Calculated properties

Y-for-Ta substitution in amorphous Ta4N, mean over sites; RPBE on r2SCAN geometries (remark: not checked against measurements; a learned potential made the glass; only 1 site gave a value; sites were chosen for an easy hop of the host's atom); jump barrier into an adjacent tantalum vacancy: 0.25 eV; ΔEa vs Ta self-diffusion, vacancy hop (barrier difference − binding): -1.56 eV
Ga-for-Ta substitution in amorphous Ta50Si20N30, mean over sites; r2SCAN meta-GGA (remark: not checked against measurements; a learned potential made the glass; some hops end in hardly any well; only 2 sites gave a value; sites were chosen for an easy hop of the host's atom); jump barrier into an adjacent tantalum vacancy: 0.81 eV; ΔEa vs Ta self-diffusion, vacancy hop (barrier difference − binding): -1.39 eV
B on Ta's site in amorphous Ta75Si25, mean over sites; r2SCAN meta-GGA (remark: not checked against measurements; a learned potential made the glass; sites were chosen for an easy hop of the host's atom); jump barrier into an adjacent tantalum vacancy: 1.08 eV